Crystal & Symmetry & Method & C11 [GPa] & C12 [GPa] & C13 [GPa] & C22 [GPa] & C23 [GPa] & C33 [GPa] \\
\hline
Cu$_3$Sn(PO$_4$)$_4$ & Pm & r²SCAN & 57.5 & -2.2 & 21.5 & 272 & 6.7 & 99.6 \\